Simulation summary

La2SiGeO7 [Cm] by DFT-r2SCAN (remark: doubtful) -> directional harmonic mean hole mass ⟨1/mh*⟩⁻¹ 1.665 m_e
AlPb2VO6 [Amm2] by DFT-PBEsol -> directional harmonic mean hole mass ⟨1/mh*⟩⁻¹ 0.370 m_e
ordered Cd0.5Zn0.5S [Pm], -0.75% (001) biaxial strain by DFT-PBEsol -> directional harmonic mean hole mass ⟨1/mh*⟩⁻¹ 0.363 m_e, strain energy 1.124 meV atom⁻¹, mean in-plane stress (negative in compression) -0.905 GPa
BAlN2 [P-4m2], -0.5% (001) biaxial strain by DFT-PBEsol (remark: doubtful) -> directional harmonic mean hole mass ⟨1/mh*⟩⁻¹ 0.713 m_e
ordered W0.75Mo0.25SSe [Pm], +1.5% axial strain in the [010] direction by GFN1-xTB (tight binding) -> directional harmonic mean hole mass ⟨1/mh*⟩⁻¹ 0.733 m_e, strain energy 2.067 meV atom⁻¹, axial stress under uniaxial loading (tensile positive) 2.425 GPa
Sn5MgO6 [Cm], uniaxial strain ∥ [010]: +2.4%, transverse dimensions constant by DFT-r2SCAN -> directional harmonic mean hole mass ⟨1/mh*⟩⁻¹ 0.929 m_e, strain energy 5.428 meV atom⁻¹, axial stress under uniaxial loading (tensile positive) 4.352 GPa
ordered Li3OCl0.5Br0.5 [P4/mmm], -1% (001) biaxial strain by DFT-r2SCAN (remark: doubtful) -> directional harmonic mean hole mass ⟨1/mh*⟩⁻¹ 1.162 m_e
MgLi6O4 [P63mc] by PBE+D3(BJ) -> directional harmonic mean hole mass ⟨1/mh*⟩⁻¹ 1.484 m_e
ordered Mg0.25Zn0.75O [Cc], -3% (001) biaxial strain, out-of-plane dimension fixed by DFT-PBEsol -> directional harmonic mean hole mass ⟨1/mh*⟩⁻¹ 0.691 m_e, strain energy 21.76 meV atom⁻¹, mean in-plane stress (negative in compression) -10.01 GPa
Ba2OTe [R-3m] by DFT-PBEsol -> directional harmonic mean hole mass ⟨1/mh*⟩⁻¹ 0.443 m_e
CuGaSiO4 [I212121], at 3 GPa by DFT-r2SCAN (remark: doubtful) -> directional harmonic mean hole mass ⟨1/mh*⟩⁻¹ 7.985 m_e
Na3SbSeS3 [R3m], -1.5% (0001) biaxial strain by PBE+D3 -> directional harmonic mean hole mass ⟨1/mh*⟩⁻¹ 0.935 m_e